Task: estimate the DFT-r2SCAN result for AlGdBa2O5 (P2_1/m).
Answer: maximum on-site magnetic moment 6.81 μB, saturation magnetic polarisation Js 0.00 T and energy gain of the FM state over the most stable alternative spin configuration -1 meV per magnetic atom

Q: What does r2SCAN+rVV10 give for GeRu2Mo4Se8 (P-1) (remark: the magnetic order is undecided)?
A: The maximum on-site magnetic moment is 0.11 μB, the saturation magnetic polarisation Js is 0.03 T, the absolute spin polarisation at the Fermi level is 7 % and the energy gain of the FM state over the most stable alternative spin configuration is 1.4 meV per magnetic atom.

Q: What does DFT-r2SCAN give for Eu2NF2 (P4/nmm) (remark: the magnetic order is undecided)?
A: The maximum on-site magnetic moment is 6.54 μB, the saturation magnetic polarisation Js is 2.03 T, the absolute spin polarisation at the Fermi level is 100 % and the energy gain of the FM state over the most stable alternative spin configuration is 1 meV per magnetic atom.

Q: What does DFT-r2SCAN give for LaFe2Ge2 (I4/mmm)?
A: The maximum on-site magnetic moment is 2.86 μB, the saturation magnetic polarisation Js is 0.69 T, the absolute spin polarisation at the Fermi level is 41 % and the energy gain of the FM state over the most stable alternative spin configuration is 12 meV per magnetic atom.

Q: What does DFT-r2SCAN give for Pt2NiAl (I4/mmm)?
A: The maximum on-site magnetic moment is 0.81 μB, the saturation magnetic polarisation Js is 0.00 T, the absolute spin polarisation at the Fermi level is 0.0 % and the energy gain of the FM state over the most stable alternative spin configuration is -19.4 meV per magnetic atom.

Q: What does DFT-r2SCAN give for HfScCa2Sb2 (P-4m2) (remark: the magnetic order is undecided)?
A: The maximum on-site magnetic moment is 0.53 μB, the saturation magnetic polarisation Js is 0.00 T, the absolute spin polarisation at the Fermi level is 0.0 % and the energy gain of the FM state over the most stable alternative spin configuration is -2 meV per magnetic atom.

Q: What does r2SCAN+U give for FeCuBa2O5 (Pmmm)?
A: The maximum on-site magnetic moment is 3.74 μB, the saturation magnetic polarisation Js is 0.42 T, the absolute spin polarisation at the Fermi level is 33 % and the energy gain of the FM state over the most stable alternative spin configuration is 49 meV per magnetic atom.

Task: estimate the DFT-r2SCAN result for Pd3Y2Gd (P4/mmm).
Answer: maximum on-site magnetic moment 7.11 μB, saturation magnetic polarisation Js 0.00 T, absolute spin polarisation at the Fermi level 0.0 % and energy gain of the FM state over the most stable alternative spin configuration -6 meV per magnetic atom

Task: estimate the DFT-r2SCAN result for Al4U (I4/mmm).
Answer: maximum on-site magnetic moment 2.56 μB, saturation magnetic polarisation Js 0.00 T, absolute spin polarisation at the Fermi level 0.0 % and energy gain of the FM state over the most stable alternative spin configuration -17 meV per magnetic atom

Task: estimate the DFT-r2SCAN result for ZnTi (P4/mmm).
Answer: maximum on-site magnetic moment 0.76 μB, saturation magnetic polarisation Js 0.00 T, absolute spin polarisation at the Fermi level 0.0 % and energy gain of the FM state over the most stable alternative spin configuration -6 meV per magnetic atom

Q: What does DFT-r2SCAN give for CuLaSrO4 (I4mm)?
A: The maximum on-site magnetic moment is 0.77 μB, the saturation magnetic polarisation Js is 0.00 T and the energy gain of the FM state over the most stable alternative spin configuration is -153 meV per magnetic atom.

Q: What does DFT-r2SCAN give for anti-PbO-type CoSe?
A: The maximum on-site magnetic moment is 1.66 μB, the saturation magnetic polarisation Js is 0.00 T, the absolute spin polarisation at the Fermi level is 0.0 % and the energy gain of the FM state over the most stable alternative spin configuration is -58 meV per magnetic atom.

Q: What does r2SCAN+rVV10 give for AlSc3H (Pm-3m)?
A: The maximum on-site magnetic moment is 0.35 μB, the saturation magnetic polarisation Js is 0.33 T, the absolute spin polarisation at the Fermi level is 32 % and the energy gain of the FM state over the most stable alternative spin configuration is 39.4 meV per magnetic atom.

Task: estimate the DFT-PBE result for Pt2Y2Gd3Sb (I-42m).
Answer: maximum on-site magnetic moment 7.01 μB, saturation magnetic polarisation Js 1.21 T, absolute spin polarisation at the Fermi level 13 % and energy gain of the FM state over the most stable alternative spin configuration 0.0 meV per magnetic atom

Q: What does r2SCAN+U give for FeMnSr2O6 (P6_3/mmc) (remark: the magnetic order is undecided)?
A: The maximum on-site magnetic moment is 3.49 μB, the saturation magnetic polarisation Js is 0.00 T, the absolute spin polarisation at the Fermi level is 0.0 % and the energy gain of the FM state over the most stable alternative spin configuration is -4 meV per magnetic atom.

Q: What does DFT-r2SCAN give for Dy2NiSi2 (Immm) (remark: 4f moments left out)?
A: The maximum on-site magnetic moment is 0.10 μB, the saturation magnetic polarisation Js is 0.07 T, the absolute spin polarisation at the Fermi level is 23 % and the energy gain of the FM state over the most stable alternative spin configuration is 7 meV per magnetic atom.

Task: estimate the DFT-r2SCAN result for ScFeSi (Pnma).
Answer: maximum on-site magnetic moment 2.52 μB, saturation magnetic polarisation Js 0.00 T, absolute spin polarisation at the Fermi level 0.0 % and energy gain of the FM state over the most stable alternative spin configuration -34 meV per magnetic atom

Q: What does r2SCAN+rVV10 give for Sc3BaSb (I4/mmm) (remark: the magnetic order is undecided)?
A: The maximum on-site magnetic moment is 0.32 μB, the saturation magnetic polarisation Js is 0.00 T, the absolute spin polarisation at the Fermi level is 0.0 % and the energy gain of the FM state over the most stable alternative spin configuration is -4 meV per magnetic atom.

Q: What does DFT-r2SCAN give for TlPd2Y2Tm3 (I-42m) (remark: 4f moments left out)?
A: The maximum on-site magnetic moment is 0.06 μB, the saturation magnetic polarisation Js is 0.04 T and the absolute spin polarisation at the Fermi level is 0.0 %.

Task: estimate the DFT-r2SCAN result for Heusler MnRh2Ge (Fm-3m).
Answer: maximum on-site magnetic moment 3.87 μB, saturation magnetic polarisation Js 1.06 T, absolute spin polarisation at the Fermi level 83 % and energy gain of the FM state over the most stable alternative spin configuration 150 meV per magnetic atom
In the lab, MnRh2Ge (Fm-3m) shows a saturation moment per atom of 1.07 μB (L2_1).

Task: estimate the DFT-r2SCAN result for Co2NiGa3 (P-3m1).
Answer: maximum on-site magnetic moment 0.95 μB, saturation magnetic polarisation Js 0.31 T, absolute spin polarisation at the Fermi level 17 % and energy gain of the FM state over the most stable alternative spin configuration 27.8 meV per magnetic atom

Q: What does DFT-r2SCAN give for CoVSb (F-43m)?
A: The maximum on-site magnetic moment is 1.56 μB, the saturation magnetic polarisation Js is 0.24 T and the absolute spin polarisation at the Fermi level is 100 %.
When CoVSb (F-43m) is measured, the saturation moment per atom is 0.06 μB (C1b, annealed at 850 C, weak itinerant ferromagnet, static magnetization).

Q: What does DFT-r2SCAN give for Au2Zr6O (Fm-3m) (remark: the magnetic order is undecided)?
A: The maximum on-site magnetic moment is 0.12 μB, the saturation magnetic polarisation Js is 0.13 T, the absolute spin polarisation at the Fermi level is 9 % and the energy gain of the FM state over the most stable alternative spin configuration is 3 meV per magnetic atom.

Task: estimate the DFT-r2SCAN result for CrVO5 (Cm).
Answer: maximum on-site magnetic moment 0.72 μB, saturation magnetic polarisation Js 0.00 T and energy gain of the FM state over the most stable alternative spin configuration -1 meV per magnetic atom